Simulation summary

## LiPd₂Cu₉ (P-3m1)
PET-OMat-S (machine-learned potential) results
G_VRH: 46.21 GPa
Hill Young's modulus EH: 123.7 GPa
highest Γ-point phonon frequency of the simulation cell: 399.4 cm⁻¹
mixing energy relative to PdCu₃ and LiCu₃ in the Pm-3m structure: -6.461 meV/atom
Poisson's ratio (Hill): 0.339
aggregate compressional wave velocity VP: 4.659 km/s

## TiAg₃ (I4/mmm)
r2SCAN results
DOS near EF (about ±0.4 eV): 0.693 states/eV per atom
degree of spin polarisation around EF: 29.98 %
highest Γ-point phonon frequency of the simulation cell: 209.0 cm⁻¹
maximum site-projected spin moment: 0.871 μ_B